DFT results

## boron solute at the Σ9 (114)[1-10] coincidence-site-lattice symmetric tilt boundary in bcc molybdenum, most favorable segregation site, 1 solute per 0.84 nm²
DFT-r2SCAN results
shortest B-Mo distance from the solute: 2.25 Å
net atomic charge of the B solute (Bader): -1.12 e
Voronoi cell volume of the B solute: 10.6 Å³